crystal, symmetry, case, theory, E_surf [J/m²]
Sc3GaO6, R-3, (12-32) surface, r²SCAN, 1.57
W₆OBr₃Cl₇(01-18), "R32, #155", -, r²SCAN+rVV10, 1.39
Zr3C, R-3m, (0001) surface, r²SCAN, 1.66
ordered Hf₂.₈₇₅Ti₀.₁₂₅O₃N₂(010), "Pmm2, #25", -, r²SCAN, 1.31